* WSe2/MoSe2/WSe2 trilayer with a 3R-type lower interface and a 2H-type upper interface (AbA BcB CbC), site letters run upward, cations lowercase and anions uppercase, layers constrained to equal in-plane lattice constants: rev-vdW-DF2 with spin-orbit coupling (remark: not checked against measurements) CBM weight on layer 2 from the bottom 59 %, CBM weight on layer 3 from the bottom 11 %
* an isolated pair of neutral La and Lu atoms, lowest electronic state found, head-on collision, by centre-of-mass energy: scalar-relativistic Hartree-Fock (remark: not checked against measurements) closest-approach distance at 1000 eV 0.748 angstrom, closest-approach distance at 3000 eV 0.552 angstrom
* bare Rh(111), surface Rh atom (bonded to 9 Rh, and to N of the adsorbate; 0.1 Å above the adsorbate-free surface's top heavy atom; one of 3 alike) beside intact adsorbed benzotriazole, coverage 1.01 per nm²: r2SCAN+rVV10 shortest Rh–Rh bond length 2.66 angstrom, longest Rh–Rh bond 2.75 angstrom, length of the Rh-N bond to the adsorbed species 2.22 angstrom
* Co substituting for Si at the coincidence interface of B20 CoSi(001) with Ta-terminated WC-type TaN(0001), one antisite atom per 1.54 nm², 8:21 coincidence of surface cells, 0° rotation, TaN strained by -0.5% and -1.5%: RPBE (remark: the same calculation in r2SCAN missed its lab check; an idealized interface, with no sites tried inside the TaN; the interface was relaxed in a higher electronic state; the host has moments that may be an artifact; the conductor would break within itself first) Rice–Wang ΔW_sep per antisite atom, antisite on the TaN fracture surface (negative = embrittling) 1.35 eV
* Ta (space group Im-3m), uniaxial strain ⊥ (111), zero transverse strain: r²SCAN lowest normal-mode frequency of a small supercell at tensile strain ε = 21% (centre-of-mass translations omitted, negative for an unstable mode) 0.86 THz, lowest normal-mode frequency of a small supercell at tensile strain ε = 24% (centre-of-mass translations omitted, negative for an unstable mode) 0.07 THz
* substitutional N on one Al site 2.8 Å below the Al-terminated RuAl(100) surface, N moves off-site on relaxation: r2SCAN+rVV10 on rescaled rev-vdW-DF2 geometries (remark: the same calculation in rev-vdW-DF2 missed its lab check on pure metals) substitution energy of N for Al (N referenced to gas-phase NH3 minus 3/2 H2, Al to solid Al) 4.66 eV, E_seg (vs. equivalent site 5.8 Å deep, negative when this site is preferred) -0.31 eV
* amorphous SiO2 with 4.1 OH/nm², reaction O-H* + O-Mg(C5H5)* → (O)2Mg* + CpH (later ligand exchange; following O-H* + MgCp2 → O-Mg(C5H5)* + CpH; the grafted Mg is bonded to one O and one OH of the surface), 1.45 nm² supercell: RPBE//r2SCAN+rVV10 (remark: r2SCAN+rVV10 missed its lab check on barriers; one patch of a glass that a learned potential made) activation barrier 0.63 eV, activation energy of the reverse reaction starting from the adsorbed products 0.42 eV, overall barrier height, largest energy difference between any state and a later, higher one, counting desorption 0.68 eV
* antimony-doped silicon (Fd-3m) with a substitutional dopant concentration of 9.2×10²⁰ cm⁻³ (1.85 at.%), neutral dopants on a regular lattice, r2SCAN cell of the dopant-free crystal, SOC off: TASK on r2SCAN geometries (remark: the same calculation in HSE06 missed its lab check) calculated bandgap shift of the undoped host with the same number of added electrons and a uniform compensating background -0.021 eV, optical effective mass for the same electron doping modelled by a uniform neutralising background instead of dopants 0.352 m_0, bare free-carrier plasmon energy of the impurity-free host with the same number of added electrons in jellium 1.90 eV
* wurtzite GaN with 16.7% Zn and 16.7% Ti on the cation sublattice, relaxed lattice parameters and positions (zero stress), one Ga32Zn8Ti8N48 SQS, no configurational averaging: LDA (remark: not checked against measurements) a-axis lattice parameter 3.181 angstrom, lattice parameter c 5.140 angstrom
* Na–Sb pair (neutral atoms, isolated), lowest-energy state found, zero impact parameter, as a function of c.m. collision energy: scalar-relativistic r2SCAN (remark: not checked against measurements) closest-approach distance at 1000 eV 0.513 angstrom, closest-approach distance at 3000 eV 0.3434 angstrom
* TaN(10-11) surface reaction CH4* → CH3* + H* (ε phase, N-terminated slab): rev-vdW-DF2 (remark: this method missed its lab check) reaction barrier measured from the adsorbed reactant 0.32 eV, transition-state energy referenced to the vapor-phase reactant -0.11 eV
* hydroxylated m-HfO2(-111) with 2.3 terminal and 2.3 bridging OH groups per nm², band of the Si-O stretch of O bonded to Hf and Si (one mode per cell) at the reacting site after the step O-H* + SiMe2(NMe2)2 → O-SiMe2(NMe2)* + HNMe2, 1.3 nm² surface cell: r2SCAN+rVV10 (remark: such values missed their lab check in r2SCAN+rVV10; the product may have lower forms) harmonic frequency 955 1/cm, vibrational wavenumber in the harmonic approximation with hydrogen exchanged for deuterium 941 1/cm
* sinoite (Si2N2O), H at an interstitial site (H_{i}), net magnetization 1 μB (q = 0), 0 μB (q = -1): HISS + one-dimensional multiphonon theory with HSE06 coupling (remark: one charge is never the lowest (negative U); one vibration describes it poorly; other routes probably dominate; near or past the s-wave limit, so it only shows fast capture; such values missed their lab check badly, and real capture can be far faster) direct MPE hole capture cross section at 300 K (initial charge -1) 8.5e-16 cm²
* amorphous Al2O3 with 7.2 OH groups/nm², Cl atom (bonded to Mo; accepting 2 H bonds from O; one of 4 alike) of intact adsorbed MoOCl4, 0.90 nm⁻² coverage: HSE06 ΔSCF on r2SCAN+rVV10 geometries (remark: its lab check passed, but had no case like this; one small patch, and a learned potential made the glass; the surface is metastable, as it has a lower form; less sure, as electrons probably drifted into a level that the hole pulls down) E_B(Cl 2p3/2) (adsorbate-free surface E_vac = 0, calibrated to one experimental line) 204.26 eV
* Ca1 In2 Pd1 (space group Cmcm), r2SCAN-optimized geometry with lattice parameters a < c < b: LAK v_F (Fermi-surface average) 7.68 ×10⁵ m/s
* anatase (TiO2), substitutional Ce impurity at the Ti site (CeTi), using elemental reference phases for the atomic chemical potentials: r2SCAN with HSE06 band edges (remark: not checked against measurements) defect formation energy E^f for a mid-gap Fermi level 0.81 eV, preferred defect charge q with the electron chemical potential at mid-gap 0.00 e